Relaxed structures from a DFT study of F on P's site in GaAl3P4 (P-43m)

They can include metastable forms and reference structures, such as a clean host or a free molecule. Learned potentials proposed many of the starting structures, and made any amorphous part.

A periodic cell (Al18FGa6P23, charge +2), relaxed in r2SCAN with forces of up to 0.15 eV/Å left:
48
Lattice="-5.4726 -5.4726 5.4726 -5.4726 5.4726 5.4726 -5.4726 0 -10.9453" pbc="T T T"
P -6.859 1.344 -6.814
Al -7.891 -2.445 -5.79
Ga -10.958 -0.009 -5.455
Ga -5.492 0.002 -5.425
Al -8.209 2.741 -5.441
P -12.202 -1.503 -4.097
P -9.571 1.347 -4.119
P -6.852 -1.385 -4.03
F -9.598 -4.104 -3.284
Al -2.805 0.003 -2.771
Al -10.908 2.719 -2.765
Al -8.244 0.012 -2.706
Al -5.553 2.794 -2.725
Al -10.856 -2.841 -2.627
P -4.113 -1.374 -1.369
P -12.282 1.309 -1.415
P -6.863 1.372 -1.369
P -6.859 -4.077 -1.333
P -9.571 -1.377 -1.33
P -9.628 4.109 -1.347
Ga -10.949 -0.012 0.046
Ga -5.499 -0.016 -0.02
Al -8.219 2.733 0.002
Al -8.206 -2.722 0.053
P -4.13 1.363 1.334
P -9.641 -4.055 1.383
P -6.823 -1.372 1.395
P -1.398 -1.389 1.398
P -12.441 -1.255 1.403
P -9.567 1.354 1.373
P -6.875 4.108 1.374
Al -5.438 -2.788 2.679
Al -8.207 -0.014 2.749
Al -2.769 0.044 2.714
Al -5.506 2.703 2.701
Al -10.922 2.692 2.756
Al -13.789 0.102 2.853
P -6.876 -4.08 4.054
P -9.587 -1.377 4.1
P -4.143 -1.366 4.07
P -6.838 1.352 4.114
P -4.063 4.059 4.054
Ga -5.782 5.156 5.134
Al -8.226 -2.74 5.477
Ga -10.97 -0.038 5.46
Al -8.235 2.706 5.453
P -9.557 1.303 6.811
Al -8.161 -0.064 8.139

A periodic cell (Al18FGa6P23, charge +1, atomic moments summing to 0.3 μB), relaxed in r2SCAN with forces of up to 0.20 eV/Å left:
48
Lattice="-5.4726 -5.4726 5.4726 -5.4726 5.4726 5.4726 -5.4726 0 -10.9453" pbc="T T T"
P -6.917 1.345 -6.816
P -9.602 -1.484 -6.704
Ga -5.459 0.022 -5.496
Al -8.258 2.752 -5.453
Al -8.105 -2.807 -5.384
F -8.655 -4.083 -4.109
P -6.807 -1.348 -4.098
P -9.605 1.369 -4.094
Al -8.21 0.01 -2.757
Al -11.137 -2.673 -2.668
Al -2.774 0.005 -2.743
Al -5.494 2.743 -2.734
Al -10.939 2.762 -2.732
P -9.555 4.231 -1.486
P -6.824 -4.067 -1.373
P -9.565 -1.419 -1.432
P -12.298 1.362 -1.378
P -6.865 1.378 -1.373
P -15.096 -1.316 -1.315
P -4.11 -1.347 -1.346
Al -8.228 2.802 -0.062
Al -8.211 -2.74 0.003
Ga -0.213 -0.057 -0.034
Ga -10.91 -0.018 -0.043
Ga -5.507 0.01 0.015
P -12.3 -1.363 1.326
P -9.576 1.399 1.321
P -9.595 -4.084 1.359
P -6.864 -1.364 1.385
P -1.447 -1.389 1.433
P -4.154 1.352 1.432
P -6.873 4.118 1.369
Al -13.576 0.105 2.635
Al -8.232 0.023 2.727
Al -10.911 2.757 2.739
Al -5.501 -2.735 2.76
Al -2.827 -0.056 2.816
Al -5.518 2.764 2.766
P -6.916 -4.066 4.108
P -9.606 -1.355 4.1
P -6.864 1.368 4.122
Al -8.295 -2.742 5.503
Ga -10.972 -0.005 5.475
Ga -5.503 -0.003 5.493
Al -8.247 2.725 5.484
P -6.923 -1.348 6.836
P -9.627 1.374 6.853
Al -8.261 0.031 8.229

A periodic cell (Al18FGa6P23, charge -2), relaxed in r2SCAN with forces of up to 0.24 eV/Å left:
48
Lattice="-5.4726 -5.4726 5.4726 -5.4726 5.4726 5.4726 -5.4726 0 -10.9453" pbc="T T T"
Al -8.198 -0.139 -8.188
P -6.811 1.329 -6.905
P -9.511 -1.538 -6.724
Ga -5.498 -0.103 -5.517
Al -8.2 2.678 -5.511
Al -8.489 -3.389 -5.021
P -6.92 -1.504 -4.165
P -12.205 4.157 -4.159
P -9.583 1.337 -4.102
P -4.118 1.284 -4.129
F -9.91 -2.84 -3.895
Al -8.174 -0.053 -2.788
Al -5.454 2.681 -2.763
Al -5.493 -2.726 -2.737
Al -2.713 -0.019 -2.747
Al -10.976 2.735 -2.725
Al -11.082 -2.485 -2.633
P -9.511 4.187 -1.525
P -4.076 -1.396 -1.378
P -6.839 1.336 -1.392
P -9.532 -1.342 -1.305
P -12.36 1.345 -1.305
Al -8.216 2.779 -0.087
Al -8.199 -2.806 0.004
Ga -10.943 0.003 0.011
Ga -5.469 -0.041 -0.022
Ga -16.05 0.224 -0.025
P -12.265 -1.453 1.332
P -6.823 4.07 1.348
P -6.856 -1.387 1.358
P -4.092 1.279 1.372
P -9.572 1.407 1.351
Al -13.563 0.209 2.434
Al -8.221 -0.001 2.712
Al -5.461 2.671 2.699
Al -5.484 -2.714 2.772
P -4.086 3.999 4.032
P -6.855 -4.122 4.069
P -9.577 -1.399 4.087
P -12.268 1.333 4.119
P -6.835 1.336 4.09
Ga -5.436 -0.064 5.435
Al -8.215 -2.797 5.454
Ga -10.905 0.002 5.494
Al -8.139 2.758 5.494
P -6.95 -1.306 6.81
P -9.565 1.417 6.866
Al -8.246 0.021 8.238

A periodic cell (Al18FGa6P23, charge -1, atomic moments summing to 0.4 μB), relaxed in r2SCAN with forces of up to 0.18 eV/Å left:
48
Lattice="-5.4726 -5.4726 5.4726 -5.4726 5.4726 5.4726 -5.4726 0 -10.9453" pbc="T T T"
Al -8.183 -0.1 -8.206
P -6.748 1.338 -6.948
P -9.527 -1.471 -6.773
Ga -5.42 -0.045 -5.523
Al -8.167 2.662 -5.55
Al -8.296 -2.91 -5.199
P -6.824 -1.377 -4.118
P -9.567 1.342 -4.121
P -4.065 1.317 -4.096
F -9.733 -2.819 -3.973
Al -8.181 -0.003 -2.75
Al -5.462 2.698 -2.757
Al -5.489 -2.747 -2.733
Al -10.993 -2.51 -2.721
Al -2.668 -0.014 -2.68
Al -10.985 2.684 -2.715
P -9.543 4.132 -1.506
P -4.093 -1.398 -1.368
P -6.824 1.352 -1.364
P -9.543 -1.328 -1.32
P -12.387 1.351 -1.305
Al -8.22 2.763 -0.06
Al -8.192 -2.794 -0.023
Ga -10.967 -0.003 0.015
Ga -5.466 -0.041 0.01
Ga -16.106 -0.03 0.296
P -12.297 -1.45 1.315
P -9.583 1.388 1.348
P -6.842 -1.42 1.374
P -4.09 1.309 1.387
P -6.845 4.078 1.355
Al -13.805 0.092 2.312
Al -8.223 -0.022 2.703
Al -5.473 2.702 2.72
Al -5.48 -2.772 2.787
P -12.398 1.306 3.987
P -9.57 -1.409 4.088
P -6.847 1.33 4.078
P -4.099 4.031 4.088
P -6.736 -4.18 4.219
Ga -10.994 -0.017 5.416
Ga -5.456 -0.035 5.442
Al -8.195 -2.793 5.468
Al -8.211 2.69 5.472
P -6.925 -1.305 6.82
P -9.63 1.354 6.823
P -6.843 4.019 6.834
Al -8.279 0.007 8.23

A periodic cell (Al18FGa6P23), relaxed in r2SCAN with forces of up to 0.28 eV/Å left:
48
Lattice="-5.4726 -5.4726 5.4726 -5.4726 5.4726 5.4726 -5.4726 0 -10.9453" pbc="T T T"
P -6.948 1.323 -6.843
P -9.624 -1.551 -6.682
P -9.728 4.254 -6.647
Ga -5.466 0.013 -5.55
Al -8.3 2.751 -5.507
Al -8.013 -2.834 -5.429
Ga -11.11 -5.107 -5.052
F -8.421 -4.104 -4.117
P -6.776 -1.361 -4.119
P -9.608 1.336 -4.118
P -4.11 1.344 -4.147
Al -11.122 -3.063 -3.028
Al -8.248 -0.069 -2.777
Al -10.953 2.747 -2.781
Al -5.487 2.685 -2.763
Al -2.779 -0.029 -2.732
P -9.628 -1.596 -1.582
P -9.539 4.188 -1.511
P -4.128 -1.397 -1.355
P -12.268 1.308 -1.43
P -6.879 1.321 -1.405
Al -8.23 -2.764 -0.055
Ga -10.897 -0.134 -0.141
Al -8.217 2.754 -0.072
Ga -5.511 -0.008 0.026
P -12.283 -1.435 1.29
P -9.577 1.32 1.269
P -6.869 -1.413 1.367
P -1.469 -1.394 1.42
P -6.878 4.083 1.374
P -4.169 1.346 1.465
Al -13.498 0.032 2.636
Al -8.23 -0.017 2.712
Al -10.903 2.704 2.702
Al -5.548 -2.807 2.789
Al -2.851 -0.121 2.841
Al -5.512 2.79 2.842
P -6.955 -4.126 4.138
P -9.63 -1.387 4.08
P -6.877 1.329 4.131
P -12.27 1.365 4.1
Al -8.321 -2.756 5.481
Ga -5.543 -0.072 5.526
Ga -10.96 -0.036 5.488
Al -8.251 2.701 5.5
P -6.97 -1.404 6.867
P -9.626 1.336 6.874
Al -8.307 -0.044 8.28

A periodic cell (Al18FGa6P23, charge -1, atomic moments summing to 0.3 μB), relaxed in r2SCAN with forces of up to 0.21 eV/Å left:
48
Lattice="-5.4726 -5.4726 5.4726 -5.4726 5.4726 5.4726 -5.4726 0 -10.9453" pbc="T T T"
Al -8.306 -0.078 -8.108
P -6.9 1.376 -6.888
P -9.62 -1.493 -6.687
Ga -5.483 0.046 -5.544
Al -8.256 2.771 -5.509
Al -8.084 -2.806 -5.376
Ga -11.102 -5.076 -5.051
F -8.353 -4.167 -4.131
P -6.786 -1.334 -4.112
P -9.587 1.368 -4.113
Al -10.993 -2.992 -3.057
Al -8.24 -0.039 -2.755
Al -5.471 2.71 -2.752
Al -10.956 2.763 -2.768
Al -5.432 -2.71 -2.736
Al -13.741 0.002 -2.657
Al -2.758 0.015 -2.726
P -9.635 -1.512 -1.521
P -9.546 4.216 -1.495
P -6.801 -4.069 -1.353
P -12.27 1.361 -1.38
P -6.872 1.363 -1.387
P -4.113 -1.341 -1.336
P -15.156 -1.198 -1.179
Ga -10.879 -0.073 -0.086
Al -8.218 2.795 -0.054
Al -8.234 -2.716 -0.035
Ga -5.503 0.039 0.041
P -9.571 -4.106 1.338
P -12.262 -1.412 1.31
P -9.571 1.39 1.319
P -6.869 -1.364 1.376
P -1.469 -1.38 1.432
P -6.869 4.11 1.385
P -4.147 1.399 1.459
Al -13.48 0.045 2.663
Al -8.226 0.03 2.729
Al -5.535 -2.755 2.783
Al -5.49 2.827 2.85
P -6.944 -4.068 4.121
P -9.631 -1.344 4.088
P -6.868 1.375 4.137
Al -8.297 -2.709 5.48
Ga -10.96 0.009 5.507
Ga -5.536 -0.03 5.535
Al -8.245 2.733 5.512
P -6.943 -1.376 6.88
P -9.61 1.377 6.885

A periodic cell (Al18FGa6P23, charge -2), relaxed in r2SCAN with forces of up to 0.20 eV/Å left:
48
Lattice="-5.4726 -5.4726 5.4726 -5.4726 5.4726 5.4726 -5.4726 0 -10.9453" pbc="T T T"
P -6.869 1.358 -6.915
P -9.549 -1.507 -6.771
Ga -5.452 -0.009 -5.575
Al -8.232 2.739 -5.523
Al -8.208 -3.025 -5.118
Ga -10.974 -5.118 -4.968
F -9.62 -2.434 -4.076
P -6.784 -1.357 -4.143
P -9.591 1.345 -4.131
P -4.095 1.351 -4.139
Al -11.008 -2.835 -2.984
Al -5.458 -2.707 -2.751
Al -8.223 -0.052 -2.773
Al -5.487 2.712 -2.785
Al -2.729 0.017 -2.728
Al -10.968 2.732 -2.749
P -9.521 4.237 -1.587
P -9.616 -1.451 -1.427
P -4.098 -1.355 -1.354
P -6.869 1.364 -1.4
P -12.317 1.37 -1.347
P -15.135 -1.248 -1.227
Ga -10.934 -0.051 -0.067
Al -8.245 2.817 -0.112
Al -8.212 -2.746 -0.048
Ga -5.497 0.025 0.013
P -12.289 -1.414 1.308
P -9.585 1.403 1.296
P -6.863 -1.377 1.357
P -1.44 -1.419 1.39
P -4.131 1.382 1.414
P -6.87 4.098 1.353
Al -13.641 0.289 2.276
Al -8.232 0.027 2.687
Al -5.509 -2.741 2.77
Al -2.799 -0.093 2.776
Al -5.478 2.809 2.803
P -12.325 1.375 4.036
P -6.882 -4.093 4.135
P -9.628 -1.35 4.056
P -6.858 1.359 4.091
Al -8.278 -2.721 5.442
Ga -5.485 -0.067 5.448
Ga -11 0.018 5.447
Al -8.231 2.711 5.486
P -6.965 -1.336 6.828
P -9.627 1.366 6.843
Al -8.271 0.015 8.272

A periodic cell (Al36FGa12P47, charge +2), relaxed in r2SCAN:
96
Lattice="5.4726 10.9453 5.4726 5.4726 5.4726 -10.9453 -5.4726 10.9453 -5.4726" pbc="T T T"
F 1.377 17.788 -14.214
Al 0.031 13.655 -13.685
Al 2.656 16.513 -13.567
P 1.345 15.053 -12.299
P 4.109 17.826 -12.301
Ga 0.022 10.944 -10.951
Al -2.718 13.694 -10.966
Al 2.757 13.68 -10.95
Al 2.745 8.207 -10.913
Ga 5.477 10.958 -10.92
Ga -0.006 16.407 -10.903
Al 2.767 19.172 -10.896
P 4.232 9.462 -9.553
P 1.428 12.274 -9.585
P -1.369 15.037 -9.558
P 4.108 15.054 -9.584
P 1.38 17.788 -9.572
P 4.133 20.535 -9.551
Al -0.003 8.216 -8.205
Al 2.801 10.883 -8.21
Al 8.202 10.961 -8.209
Al 0.061 13.667 -8.245
Al 5.477 13.687 -8.218
Al 2.748 16.417 -8.211
Al 0.011 19.155 -8.213
Al 5.495 19.154 -8.195
Al 2.75 21.892 -8.201
Al 5.586 8.111 -8.097
P -1.336 12.276 -6.881
P 4.121 12.306 -6.862
P 4.113 17.788 -6.851
P 4.113 6.814 -6.831
P 1.371 9.577 -6.843
P 6.887 9.572 -6.822
P 1.384 15.04 -6.848
P 6.84 15.052 -6.842
P 1.378 20.521 -6.848
P 6.873 20.516 -6.83
P 4.121 23.266 -6.845
Al -2.407 14 -5.808
Ga 0 5.48 -5.481
Al 2.741 8.218 -5.476
Ga 5.471 10.943 -5.476
Al 8.182 13.649 -5.493
Al 2.757 13.673 -5.483
Ga 0.035 16.444 -5.504
Ga 5.469 16.421 -5.474
Al 2.752 19.156 -5.49
Al -2.731 8.205 -5.442
Ga 0.025 10.943 -5.445
P 1.334 6.884 -4.115
P 4.116 9.569 -4.112
P -1.473 9.693 -4.087
P 1.39 12.317 -4.108
P 6.848 12.301 -4.102
P 4.112 15.046 -4.11
P 9.56 15.026 -4.083
P -1.339 15.066 -4.08
P 1.394 17.785 -4.116
P 6.837 17.795 -4.102
P 4.117 20.522 -4.118
Al 2.731 5.518 -2.777
Al -0.014 19.12 -2.785
Al 2.734 21.895 -2.796
Al -2.717 5.458 -2.735
Al -0.052 8.26 -2.743
Al 2.752 10.938 -2.746
Al 0.038 13.667 -2.733
Al 5.478 13.679 -2.746
Al 2.753 16.417 -2.738
Al 8.188 16.435 -2.737
P 1.339 4.127 -1.408
P -1.362 6.838 -1.372
P 4.1 6.845 -1.382
P 1.363 9.582 -1.393
P 4.106 12.316 -1.383
P 1.382 15.054 -1.377
P 6.844 15.053 -1.378
P -1.36 17.782 -1.375
P 4.099 17.806 -1.364
P 1.402 20.493 -1.41
Al 2.727 8.212 -0.022
Ga 0.005 10.934 -0.009
Ga 5.467 10.935 -0.025
Al 2.743 13.677 -0.013
Ga 0.01 16.409 -0.003
P 4.099 9.572 1.349
P 1.361 12.324 1.349
P 6.855 12.31 1.324
P 1.379 6.849 1.366
P 4.113 15.043 1.357
P 1.384 17.771 1.37
Al 2.7 10.925 2.689
Al 5.496 13.661 2.676
P 4.079 12.341 4.059
Ga 5.167 10.634 5.147

A periodic cell (Al36FGa12P47, charge +1, atomic moments summing to 0.3 μB), relaxed in r2SCAN with forces of up to 0.10 eV/Å left:
96
Lattice="5.4726 10.9453 5.4726 5.4726 5.4726 -10.9453 -5.4726 10.9453 -5.4726" pbc="T T T"
Al 0.011 13.692 -13.695
P 1.397 15.156 -12.433
P 4.091 23.252 -12.32
Al 2.733 13.724 -11.013
Ga 0.015 16.408 -10.954
Al 2.73 19.141 -10.947
Ga 5.466 21.887 -10.948
P 4.055 9.592 -9.622
P 1.365 12.35 -9.622
P -1.371 15.041 -9.591
P 4.088 15.044 -9.594
P 1.364 17.78 -9.583
P 6.828 17.786 -9.587
P 4.087 20.523 -9.589
P 6.838 23.256 -9.577
Al 2.707 10.97 -8.232
Al 0.004 13.687 -8.224
Al 5.457 13.674 -8.225
Al 2.729 16.408 -8.214
Al 8.182 16.399 -8.235
Al 5.451 19.147 -8.223
Al 2.728 21.889 -8.215
Al 8.203 21.877 -8.213
Al 5.268 8.298 -8.125
P 6.837 9.531 -6.888
P 1.392 9.551 -6.863
P -1.345 12.283 -6.857
P 4.092 12.303 -6.861
P 6.824 15.041 -6.858
P 4.086 17.786 -6.852
P 9.524 17.805 -6.871
P 1.363 20.514 -6.851
P 6.81 20.526 -6.858
P 4.101 23.276 -6.861
P 4.059 6.795 -6.832
P 1.365 15.041 -6.844
Ga -0.005 5.468 -5.464
Ga 0.047 10.923 -5.502
Ga 5.453 10.922 -5.493
Al 2.737 13.675 -5.479
Al 8.172 13.656 -5.495
Ga 0.01 16.427 -5.481
Ga 5.453 16.408 -5.487
Ga 10.766 16.356 -5.53
Al 2.727 19.153 -5.475
Al 8.154 19.151 -5.492
Ga 5.455 21.9 -5.481
Al 2.714 8.182 -5.448
Al -2.599 13.592 -5.385
P 1.372 6.796 -4.063
P -1.335 9.563 -4.142
P 4.096 9.558 -4.114
F -3.106 12.324 -4.087
P 1.378 12.305 -4.109
P 6.822 12.291 -4.12
P 4.095 15.045 -4.108
P 9.519 15.018 -4.088
P -1.331 15.053 -4.078
P 1.366 17.794 -4.093
P 6.816 17.78 -4.114
P 4.093 20.523 -4.106
Al -2.595 11.022 -2.823
Al 0.017 2.724 -2.72
Al 2.736 5.402 -2.689
Al 0.004 8.192 -2.73
Al 5.465 8.197 -2.739
Al 2.739 10.932 -2.739
Al 0.052 13.693 -2.72
Al 5.455 13.663 -2.747
Al 2.742 16.422 -2.735
Al 8.152 16.399 -2.741
Al -0.011 19.158 -2.727
Al 5.46 19.153 -2.741
Al 2.722 21.883 -2.739
P -1.371 6.827 -1.379
P 4.092 6.826 -1.374
P 1.368 9.568 -1.373
P -1.338 12.341 -1.365
P 4.095 12.305 -1.369
P 6.813 15.029 -1.369
P 1.395 15.06 -1.351
P 4.101 17.794 -1.364
P 1.4 3.989 -1.257
P 1.348 20.552 -1.333
Ga 0.015 5.465 -0.006
Al 2.738 8.202 -0.004
Ga 0.002 10.928 0.001
Ga 5.473 10.938 -0.006
Al 2.748 13.675 0.014
Al 8.201 13.674 -0.009
Al 2.722 19.148 0.001
P 1.368 6.837 1.365
P 4.103 9.572 1.364
P 6.839 12.31 1.37
P 4.118 15.039 1.387
Al 2.734 5.466 2.722

A periodic cell (Al36FGa12P47, charge -2), relaxed in r2SCAN with forces of up to 0.16 eV/Å left:
96
Lattice="5.4726 10.9453 5.4726 5.4726 5.4726 -10.9453 -5.4726 10.9453 -5.4726" pbc="T T T"
Al 0.022 13.758 -13.715
P 1.446 15.176 -12.449
P 4.097 12.314 -12.315
P 4.118 17.775 -12.273
P 4.099 23.259 -12.312
Al 2.71 13.743 -11.007
Ga 0.037 16.407 -10.986
Al -2.733 13.676 -10.943
Ga 5.461 16.43 -10.908
Al 2.742 19.134 -10.917
P 3.977 9.676 -9.595
P 6.829 12.287 -9.565
P 1.301 12.389 -9.584
P 4.084 15.033 -9.561
P -1.373 15.057 -9.582
P 1.357 17.772 -9.556
P 6.852 17.789 -9.56
P 4.102 20.529 -9.565
F 6.513 8.167 -9.321
Al 2.801 5.466 -8.266
Al 2.656 11.017 -8.215
Al 5.466 13.66 -8.204
Al 2.704 16.384 -8.188
Al 8.22 16.432 -8.195
Al 5.471 19.147 -8.206
Al 2.742 21.906 -8.196
Al 5.333 8.524 -8.082
Al -0.103 13.658 -8.148
P 4.141 6.873 -6.879
P 6.838 20.529 -6.855
P 4.127 23.295 -6.864
P 1.376 9.568 -6.846
P -1.468 12.286 -6.755
P 4.075 12.324 -6.821
P 1.32 15.019 -6.818
P 6.843 15.04 -6.85
P 4.091 17.765 -6.847
P 1.365 20.516 -6.841
P 6.848 9.662 -6.719
Ga 0.026 5.484 -5.478
Al 2.749 8.2 -5.465
Ga -0.024 10.917 -5.489
Ga -5.106 11.211 -5.499
Al 8.276 13.749 -5.456
Ga 5.475 16.402 -5.476
Al 2.718 19.121 -5.473
Al 8.205 19.136 -5.505
Ga 5.47 21.9 -5.484
Ga 5.465 11.014 -5.393
Al 2.701 13.671 -5.445
Ga -0.101 16.321 -5.421
Al -3.054 13.028 -4.974
P 9.704 15.159 -4.188
P 1.41 6.805 -4.071
P -1.331 9.513 -4.119
P 4.096 9.584 -4.075
P 1.337 12.302 -4.082
P 6.874 12.379 -4.073
P -1.495 14.912 -4.103
P 4.097 15.041 -4.101
P 1.335 17.728 -4.131
P 6.848 17.776 -4.114
P 4.104 20.507 -4.133
Al -2.63 11.176 -3.018
Al 0.003 19.118 -2.757
Al 5.484 19.152 -2.757
Al 0.006 2.754 -2.696
Al 2.696 5.369 -2.653
Al 0.013 8.185 -2.737
Al 5.453 8.184 -2.712
Al 2.712 10.947 -2.714
Al -0.042 13.691 -2.712
Al 5.482 13.708 -2.71
Al -2.722 16.389 -2.732
Al 2.73 16.412 -2.739
Al 2.748 21.852 -2.729
P 4.103 12.322 -1.364
P 1.373 15.048 -1.362
P 6.881 15.075 -1.381
P 4.125 17.775 -1.395
P 1.384 20.446 -1.438
P 4.075 6.81 -1.35
P 1.353 9.573 -1.346
P 1.422 3.939 -1.23
Ga 0.018 5.426 -0.036
Al 2.72 8.193 0.016
Ga 5.478 10.95 0.014
Al 2.742 13.69 0.017
Ga 0.005 16.426 0.004
Al 2.751 19.143 -0.037
P 4.1 9.569 1.366
P 6.849 12.316 1.383
P 4.128 15.061 1.362
P 1.377 17.8 1.363
Al 2.742 16.422 2.722
P 4.092 12.316 4.079

A periodic cell (Al36FGa12P47, charge -1, atomic moments summing to 0.4 μB), relaxed in r2SCAN with forces of up to 0.11 eV/Å left:
96
Lattice="5.4726 10.9453 5.4726 5.4726 5.4726 -10.9453 -5.4726 10.9453 -5.4726" pbc="T T T"
P 1.39 15.128 -12.441
P 4.016 17.748 -12.398
P 4.106 23.274 -12.301
Al 2.706 13.743 -11.007
Ga 0.026 16.425 -11.002
Ga 5.425 16.459 -10.964
Al 2.743 19.133 -10.964
Ga 5.473 21.889 -10.936
P 4.002 9.673 -9.605
P 6.829 12.319 -9.572
P 1.311 12.384 -9.589
P -1.372 15.071 -9.604
P 4.081 15.056 -9.589
P 1.36 17.788 -9.585
P 6.853 17.774 -9.557
P 4.097 20.508 -9.581
F 6.654 8.178 -9.444
Al 5.415 8.485 -8.186
Al 2.668 11.018 -8.216
Al 8.213 10.972 -8.188
Al -0.081 13.687 -8.175
Al 5.46 13.697 -8.216
Al 2.712 16.41 -8.209
Al 5.474 19.143 -8.212
Al 2.73 21.877 -8.207
Al 8.207 21.882 -8.207
Al 5.459 24.618 -8.203
Al 8.261 16.451 -8.146
P 4.169 6.886 -6.931
P 1.362 9.586 -6.851
P 6.844 9.659 -6.763
P -1.46 12.327 -6.763
P 4.08 12.339 -6.838
P 1.334 15.043 -6.839
P 6.845 15.052 -6.845
P 4.089 17.781 -6.845
P 1.359 20.509 -6.84
P 6.843 20.505 -6.839
P 4.098 23.241 -6.835
Ga 0.02 5.456 -5.458
Al 2.758 8.208 -5.507
Ga -0.026 10.937 -5.479
Al 2.706 13.684 -5.462
Al 8.219 13.701 -5.458
Ga -0.031 16.408 -5.463
Ga 5.471 16.412 -5.475
Al 2.728 19.143 -5.463
Al 8.231 19.119 -5.494
Ga 5.471 21.878 -5.464
Al 2.733 24.609 -5.461
Ga 5.447 10.999 -5.42
Ga -5.139 10.968 -5.212
Al -2.862 13.547 -5.19
P 1.4 6.834 -4.105
P -1.367 9.538 -4.141
P 4.086 9.579 -4.098
P 1.343 12.315 -4.093
P 6.844 12.342 -4.075
P -1.39 15.045 -4.072
P 4.1 15.039 -4.107
P 9.602 15.039 -4.109
P 1.357 17.768 -4.101
P 6.851 17.775 -4.107
P 4.101 20.512 -4.092
Al -2.858 11.073 -3.115
Al 0.003 8.216 -2.753
Al 8.242 16.404 -2.76
Al 0.002 2.714 -2.674
Al 2.729 5.436 -2.708
Al 5.459 8.199 -2.737
Al 2.715 10.948 -2.729
Al -0.031 13.674 -2.707
Al 5.473 13.697 -2.712
Al 2.726 16.392 -2.738
Al 5.479 19.138 -2.74
Al 0.002 19.152 -2.734
Al 2.728 21.87 -2.711
P 4.08 6.848 -1.36
P -1.378 6.863 -1.387
P 1.345 9.59 -1.359
P 4.095 12.317 -1.365
P 1.369 15.034 -1.35
P 6.867 15.055 -1.364
P 4.124 17.74 -1.387
P 1.383 20.473 -1.384
P 1.404 4.04 -1.296
Ga -0.004 5.48 -0.027
Al 2.72 8.229 0.014
Ga 5.472 10.946 0.007
Al 2.742 13.677 0.03
Al 2.758 19.114 -0.041
P 4.101 9.587 1.384
P 6.837 12.309 1.389
P 4.123 15.037 1.396
P 1.378 17.785 1.368
P 4.21 12.257 4.211

A periodic cell (Al36FGa12P47), relaxed in r2SCAN with forces of up to 0.15 eV/Å left:
96
Lattice="5.4726 10.9453 5.4726 5.4726 5.4726 -10.9453 -5.4726 10.9453 -5.4726" pbc="T T T"
Al 2.729 21.842 -13.684
P 1.412 15.156 -12.445
P 4.085 23.248 -12.319
Al 2.742 13.718 -11.023
Ga 0.012 16.419 -10.98
Al 2.714 19.144 -11
Ga 5.365 5.851 -10.549
P 4.057 9.558 -9.625
P 1.383 12.339 -9.626
P -1.359 15.035 -9.604
P 4.103 15.037 -9.6
P 1.377 17.78 -9.598
P 6.848 17.78 -9.566
P 4.071 20.517 -9.614
P 6.832 23.271 -9.581
Al 5.344 7.923 -8.497
Al 2.731 10.941 -8.246
Al 0.033 13.695 -8.235
Al 5.471 13.663 -8.229
Al 2.745 16.412 -8.225
Al 8.21 16.404 -8.197
Al 0.007 19.132 -8.217
Al 5.439 19.151 -8.238
Al 2.722 21.886 -8.227
Al 8.186 21.887 -8.213
Al 5.461 24.661 -8.237
P 6.785 9.383 -7.041
P 4.059 6.785 -6.866
P 1.405 9.543 -6.864
P -1.304 12.28 -6.881
P 4.108 12.282 -6.874
P 6.827 15.033 -6.855
P 6.774 20.544 -6.867
P 4.091 23.281 -6.869
P 1.389 15.052 -6.84
P 4.087 17.791 -6.848
P 9.523 17.797 -6.826
P 1.368 20.511 -6.847
Ga 5.486 10.829 -5.587
Al 2.742 8.16 -5.474
Ga 0.062 10.914 -5.503
Al 2.762 13.667 -5.486
Al 8.192 13.667 -5.48
Ga 5.459 16.407 -5.486
Ga 0.054 16.459 -5.455
Al 2.736 19.162 -5.458
Al 8.133 19.171 -5.519
Ga 5.43 21.912 -5.471
Al -2.52 13.603 -5.4
P 6.816 12.249 -4.17
P 1.396 6.775 -4.073
P -1.297 9.529 -4.14
P 4.117 9.538 -4.134
F -2.887 12.329 -4.09
P 1.404 12.295 -4.113
P 4.101 15.041 -4.101
P 9.512 15.048 -4.09
P -1.283 15.073 -4.076
P 6.822 17.77 -4.109
P 4.081 20.536 -4.078
P 1.376 17.842 -4.04
Al -2.525 11 -2.814
Al 5.457 13.622 -2.768
Al -0.001 2.704 -2.685
Al 2.753 5.386 -2.686
Al 0.035 8.164 -2.726
Al 2.763 10.912 -2.749
Al 0.078 13.686 -2.72
Al 2.754 16.431 -2.725
Al 8.13 16.353 -2.711
Al 5.466 19.147 -2.744
Al 2.688 21.864 -2.676
Al 0.016 19.235 -2.626
P -1.358 6.812 -1.378
P 4.112 6.818 -1.368
P 1.398 9.55 -1.37
P 4.098 12.29 -1.366
P 6.771 14.999 -1.353
P 4.098 17.81 -1.351
P -1.295 12.331 -1.348
P 1.41 15.058 -1.346
P 1.423 3.97 -1.248
P 1.275 20.696 -1.174
Ga 0.016 5.434 0.008
Al 2.763 8.188 0.015
Ga 0.039 10.92 0.012
Ga 5.48 10.934 0.01
Al 2.755 13.668 0.022
Al 8.188 13.662 0
Ga -0.004 16.418 -0.004
Ga 5.444 16.404 0.023
Al 2.693 19.195 -0.014
P 1.381 6.817 1.369
P 4.116 9.568 1.388
P 6.837 12.304 1.394
P 4.109 15.031 1.411
